First-principles data

gamma-Sn3N4, Sb-on-Sn substitution, Wyckoff position 16d at (0.5, 0.5, 0.5) by r2SCAN with HSE06 band edges -> transition level ε(+/0) measured down from the CBM 0.01 eV
RbThSe2F (P2_1/m, monoclinic), interstitial F diffusion, ion charge: -1, path: the easiest by HSE06 on a learned potential's paths -> activation energy for migration 0.50 eV
ordered Cu3Ta0.5Nb0.5S4 (100) surface (P-4m2, tetragonal), outermost layer a half-occupied layer of Cu2S2, subsurface CuTaS2, Cu2S2 and CuNbS2, from the bulk band edges by DFT-HSE06 -> valence band maximum below the vacuum level 5.50 eV
SiO2 (C2221), N on O's site, site 4b at 0 0.15 0.25 by r2SCAN with HSE06 band edges -> zero-phonon line for electron capture in charge state 0 3.77 eV, relaxation energy for electron capture in charge state 0 1.33 eV, average vibrational quantum for electron capture by a centre of charge 0 100 meV, lower-bound estimate of the Huang–Rhys parameter S for electron trapping in charge state 0 13.3, classical barrier for nonradiative electron capture in the 0 charge state 1.12 eV, free-to-bound emission peak (radiative electron capture, initial q = 0) 2.44 eV